Computed values

Calculations on tetragonal Co2FeSn (space group No. 123) with rMS-RPBEl (remark: doubtful: it includes the strain energy of another functional's geometry) yield an energy of formation of -0.1 eV per atom.
With rev-vdW-DF2, we obtain for monoclinic Ge3Se2SnTe2 (space group No. 6) an energy of formation of -0.2 eV per atom.
With r2SCAN, we obtain for V2MoSi (space group Ama2) an energy of formation of -0.5 eV per atom.
Calculations on CdHgSSe (space group R3m) with r2SCAN yield an energy of formation of -0.5 eV per atom.
Calculations on monoclinic Ag2AuRbS2 (space group No. 15) with LDA (remark: doubtful: it includes the strain energy of another functional's geometry) yield an energy of formation of -0.4 eV per atom.
With BEEF-vdW, we obtain for tetragonal Cu2Pt9Ti (space group No. 139) (I4/mmm configuration, 56% heteroatomic pairs) (remark: doubtful: it includes the strain energy of another functional's geometry) an energy of formation of -0.3 eV per atom.
Calculations on TaRuCoGa (space group P-42m) with SOGGA (remark: doubtful: it includes the strain energy of another functional's geometry) yield an energy of formation of -0.4 eV per atom.
With PET-OMat-S (machine-learned potential), we obtain for rhombohedral Mg2Pb3S3Se2 (space group No. 166) an energy of formation of -0.8 eV per atom.
Calculations on trigonal Au3PdSn6 (space group No. 156) with optB86b-vdW (remark: doubtful: it includes the strain energy of another functional's geometry) yield an energy of formation of -0.2 eV per atom.
Calculations on tetragonal BHf4N4Zr (space group No. 87) with PBEsol yield an energy of formation of -1.7 eV per atom.
Calculations on trigonal Au2CuIn2Ni (space group No. 156) with PBEsol yield an energy of formation of -0.1 eV per atom.
With LDA, we obtain for Nb2V2Si3 (space group C2/m) (remark: doubtful: it includes the strain energy of another functional's geometry) an energy of formation of -0.4 eV per atom.
With HSE06, we obtain for orthorhombic IrLaPb2 (space group No. 63) an energy of formation of -0.4 eV per atom.
With optB88-vdW, we obtain for tetragonal Ni3Se4V (space group No. 111) (remark: doubtful: it includes the strain energy of another functional's geometry) an energy of formation of -0.3 eV per atom.
Calculations on tetragonal AsCa2H (space group No. 129) with r2SCAN yield an energy of formation of -1.1 eV per atom.
Calculations on tetragonal Hf2PtRe (space group No. 123) with HSE06 yield an energy of formation of -0.9 eV per atom.
Calculations on tetragonal CrO10Si4Zn (space group No. 130) with vdW-DF-cx (remark: doubtful: it includes the strain energy of another functional's geometry) yield an energy of formation of -2.4 eV per atom.
With RPA@r2SCAN, we obtain for tetragonal GeIn2MgN4 (space group No. 121) an energy of formation of -0.3 eV per atom.
Calculations on cubic BiLa6Se8 (space group No. 225) with r2SCAN yield an energy of formation of -1.9 eV per atom.
With LDA, we obtain for monoclinic Br6MnRu (space group No. 12) (remark: doubtful: it includes the strain energy of another functional's geometry) an energy of formation of -0.7 eV per atom.
Calculations on tetragonal Au2CrPd9 (space group No. 139) (I4/mmm configuration, 67% heteroatomic pairs) with MACE-MPA-0 (machine-learned potential) yield an energy of formation of -0.1 eV per atom.
With vdW-DF3-opt1, we obtain for Cd3Hg2S3Te2 (space group I-4m2) an energy of formation of -0.4 eV per atom.
Calculations on tetragonal Co3CuNi4 (space group No. 123) with MACE-MPA-0 (machine-learned potential) yield an energy of formation of 0.0 eV per atom.
Calculations on tetragonal GeIr8 (space group No. 139) with PBEsol yield an energy of formation of 0.1 eV per atom.
With PBEsol, we obtain for antiperovskite AlCTi3 an energy of formation of -0.7 eV per atom.
With r2SCAN, we obtain for tetragonal Ba2O6SnTa (space group No. 123) an energy of formation of -2.8 eV per atom.
Calculations on monoclinic MoSeTe (space group No. 12) with TM (remark: doubtful: it includes the strain energy of another functional's geometry) yield an energy of formation of -0.5 eV per atom.
Calculations on tetragonal Co2Y3Zn (space group No. 123) with PET-OMat-S (machine-learned potential) yield an energy of formation of -0.2 eV per atom.
Calculations on cubic WZn12 (space group No. 204) with HSE06 (remark: doubtful: it includes the strain energy of another functional's geometry) yield an energy of formation of 0.2 eV per atom.
Experimentally, ZrO2 (phase not stated) has a formation enthalpy of -1097 kJ/mol (298 K). Calculations on cubic zirconium dioxide (space group No. 225) with r2SCAN yield an energy of formation of -3.7 eV per atom.
Calculations on rhombohedral GaO2Ta (space group No. 166) with RPA@r2SCAN yield an energy of formation of -1.7 eV per atom.
Calculations on orthorhombic La6Pb2Si (space group No. 38) with HSE06 yield an energy of formation of -0.6 eV per atom.